{"formula": "V2Co2O7", "sg": "Fdd2, No. 43", "xc": "r2SCAN+U", "modulus of elasticity in shear [GPa]": 28, "elastic modulus [GPa]": 75}
{"formula": "Rh4CoCa2B4", "sg": "Fmmm, No. 69", "xc": "DFT-r2SCAN", "modulus of elasticity in shear [GPa]": 96, "elastic modulus [GPa]": 242}
{"formula": "L21 ZnCo2Ge", "xc": "DFT-r2SCAN", "modulus of elasticity in shear [GPa]": 85, "elastic modulus [GPa]": 221}
{"formula": "Mn3Rh4O11H", "sg": "P-6m2", "xc": "DFT-r2SCAN", "modulus of elasticity in shear [GPa]": 78, "elastic modulus [GPa]": 210}
{"formula": "GaPa2As", "sg": "Cmcm, No. 63", "xc": "DFT-r2SCAN", "modulus of elasticity in shear [GPa]": 51, "elastic modulus [GPa]": 130}
{"formula": "AlMo2C MAX phase", "xc": "DFT-r2SCAN", "modulus of elasticity in shear [GPa]": 128, "elastic modulus [GPa]": 319}
{"formula": "brownmillerite FeMnCa2O5", "xc": "r2SCAN+U", "modulus of elasticity in shear [GPa]": 59, "elastic modulus [GPa]": 155}
{"formula": "Cu3Na3O4", "sg": "P-1, No. 2", "xc": "r2SCAN+U", "modulus of elasticity in shear [GPa]": 36, "elastic modulus [GPa]": 92}
{"formula": "CaSn2As2", "sg": "R-3m", "xc": "DFT-r2SCAN", "modulus of elasticity in shear [GPa]": 33, "elastic modulus [GPa]": 81}
{"formula": "Ti2CdSe4", "sg": "Fd-3m, No. 227", "xc": "DFT-r2SCAN", "modulus of elasticity in shear [GPa]": 21, "elastic modulus [GPa]": 58}
{"formula": "Co2P", "sg": "Fm-3m, No. 225", "xc": "r2SCAN+rVV10", "modulus of elasticity in shear [GPa]": 127, "elastic modulus [GPa]": 326}
{"formula": "Ti2NiLa4N7", "sg": "P42/mmc, No. 131", "xc": "DFT-PBEsol", "modulus of elasticity in shear [GPa]": 61, "elastic modulus [GPa]": 160}
{"formula": "RuCa4O6", "sg": "R-3c, No. 167", "xc": "DFT-r2SCAN", "modulus of elasticity in shear [GPa]": 60, "elastic modulus [GPa]": 153}
{"formula": "Co7H", "sg": "R-3m, No. 166", "xc": "DFT-PBEsol", "modulus of elasticity in shear [GPa]": 122, "elastic modulus [GPa]": 314}
{"formula": "NaScTe2", "sg": "P-3m1", "xc": "r2SCAN+rVV10", "modulus of elasticity in shear [GPa]": 24, "elastic modulus [GPa]": 59}
{"formula": "Fe2O5As", "sg": "P21/c, No. 14", "xc": "r2SCAN+U", "modulus of elasticity in shear [GPa]": 38, "elastic modulus [GPa]": 100}
{"formula": "CuPdO2", "sg": "Pmmm", "xc": "r2SCAN+U", "modulus of elasticity in shear [GPa]": 26, "elastic modulus [GPa]": 73}
{"formula": "Ca2Si", "sg": "Fm-3m", "xc": "r2SCAN+rVV10", "modulus of elasticity in shear [GPa]": 28, "elastic modulus [GPa]": 67}
{"formula": "NaTl3Lu2Mn2Sc2S10", "sg": "P3m1", "xc": "DFT-r2SCAN", "modulus of elasticity in shear [GPa]": 29, "elastic modulus [GPa]": 74}
{"formula": "CaMgBe4P4", "sg": "P2/m", "xc": "DFT-r2SCAN", "modulus of elasticity in shear [GPa]": 63, "elastic modulus [GPa]": 153}
{"formula": "AlNiCo3Si3", "sg": "P21, No. 4", "xc": "DFT-r2SCAN", "modulus of elasticity in shear [GPa]": 123, "elastic modulus [GPa]": 310}
{"formula": "ZrTcO4", "sg": "P-421m", "xc": "DFT-r2SCAN", "modulus of elasticity in shear [GPa]": 94, "elastic modulus [GPa]": 247}
{"formula": "AlMn2Ti4", "sg": "R-3m, No. 166", "xc": "DFT-r2SCAN", "modulus of elasticity in shear [GPa]": 57, "elastic modulus [GPa]": 142}
{"formula": "B5C2", "sg": "C2/c", "xc": "DFT-r2SCAN", "modulus of elasticity in shear [GPa]": 293, "elastic modulus [GPa]": 643}